lonsdaleite (C), (0001) surface plane, hydrogen-terminated film, 10.4 Å thick
functional: HSE06@PBE
electron affinity: 0.68 eV

AuPS4 (I-4)
functional: r2SCAN meta-GGA
lattice constant a: 6.544 Å
lattice constant c: 6.455 Å

GaCsTe2 (C2/c), neutral Li(i) defect, 32-atom supercell
functional: GGA-PBEsol
largest shift of a host atom: 0.482 Å

IrMo3O8 (R-3), neutral v(Mo) defect, 24-atom supercell
functional: GGA-PBE
density of states within about 0.4 eV of the Fermi level: 0.416 states/eV per atom
spin polarisation near the Fermi level: 24.20 %
net spin moment of the cell: 2.741 μB
largest spin moment on one atom: 0.651 μB

6R-PbI2 (R-3m)
functional: rev-vdW-DF2
theoretical band gap: 2.14 eV
experimental value: PbI2 (P-3m1): band gap = 2.4 eV (approximate)

LuAlTa2O8 (Immm)
functional: SevenNet-0 (machine-learned potential)
volume: 11.8 Å³/atom

FeTeS (P21/c), (010) surface, 8.9 Å film
functional: BLYP
remark: doubtful
theoretical band gap: 0.00 eV

Ti2Na2Sb2O (I4/mmm), neutral v(Na) defect, 35-atom supercell
functional: DFT-LDA
density of states within about 0.4 eV of the Fermi level: 0.502 states/eV per atom